Simulation summary

At the ωB97M-V//r²SCAN+rVV10 level, the reaction O-H* + MoO2Cl2 → O-MoO2Cl* + HCl at a full inhibitor layer of trimethoxy(phenyl)silane (bound by SiPh(OMe)3 + H* → SiC8H11O2* + CH4O; 2.1 per nm²), less one molecule per cell, on amorphous SiO2 surface with an OH density of 4.1 nm⁻² (1.45 nm² periodic slab model) (remark: not checked against measurements; one patch of a glass that a learned potential made; the reference layer relaxed to a lower form; the slab has a lower form) shows a transition-state energy relative to the separated reactants of -0.14 eV, an activation barrier relative to the adsorbed state of 0.88 eV, an adsorbed-product state energy with respect to the isolated reactants of -0.52 eV and an energy of the separated products relative to the separated reactants of -0.14 eV.
At the rev-vdW-DF2//r²SCAN+rVV10 level, the reaction Hf(MeCp)2Me(OMe) → C14H19HfO* + H* (by C-H scission; Hf(MeCp)2Me(OMe) = methoxo(methyl)bis(methylcyclopentadienyl)hafnium) at a full inhibitor layer of trimethoxy(propyl)silane (bound by Si(nPr)(OMe)3 → SiC6H15O3* + ½ H2; 1.9 per nm²), less one molecule per cell, on clean Ru(0001) (1.57 nm² periodic slab model) (remark: not checked against measurements; an unconfirmed saddle; other bonds change too) shows a transition-state energy relative to the separated reactants of -0.45 eV, an activation barrier relative to the adsorbed state of 0.96 eV and a shift of the transition-state energy by the inhibitor, inhibited less uninhibited surface, each at its best site of 1.28 eV.